Calculated properties

In2N5Y3 in Immm by LDA → calculated smallest direct gap 0.811 eV
F3O3SeTl3 in R3m by r2SCAN (remark: doubtful: two programs disagree under PBEsol) → calculated smallest direct gap 2.217 eV
TiSn2S4Se2 in Cm, on the lattice of ZrSn2S4Se2 by HSE06+D3 → calculated smallest direct gap 1.525 eV
STeZn2 in R3m by HSE06 → calculated smallest direct gap 1.264 eV
MgBeZn3Se5 in Imm2 by HSE06 → calculated smallest direct gap 2.898 eV
Ge4P4Ru in P1, -1.5% uniaxial strain along [100] by r2SCAN → calculated smallest direct gap 1.432 eV
scandium dioxide in C2/m, +2.4% biaxial strain in the (001) plane, other dimensions held by BLYP → calculated smallest direct gap 3.476 eV
Mg3Pb2S4Se2Zn in P1, on the lattice of Mg3ZnCd2S4Se2 by r2SCAN (remark: doubtful: this method may have relaxed the cell to another structure than the given one) → calculated smallest direct gap 2.459 eV
CBr4N2S3 in Pna21, at 2 GPa by rVV10 → calculated smallest direct gap 1.123 eV
BiInSe2 in R3m, +1.5% uniaxial strain along [1-100], other dimensions held by DSH (remark: doubtful: the k-points may have missed a band edge, or a crossing of bands) → calculated smallest direct gap 0.649 eV
AsBaCu in I4_1md by r2SCAN+SOC → calculated smallest direct gap 0.305 eV
chlorotrifluorosilane in Cmc2_1, at 4 GPa by r2SCAN+D3(BJ) → calculated smallest direct gap 7.257 eV
Cd4SSe2Te in Amm2, at 8 GPa by LC-ωPBE → calculated smallest direct gap 5.854 eV
BiPSSr4 in I4mm, at 1 GPa by DD-r2SCANH → calculated smallest direct gap 1.354 eV
O5PbSr4 in C2/m, on the lattice of BaSr4O5 by HSE06 → calculated smallest direct gap 3.926 eV
LiRuSiV in F-43m, on the lattice of LiTaRuSi by GW (G0W0 from r2SCAN) → calculated smallest direct gap 1.307 eV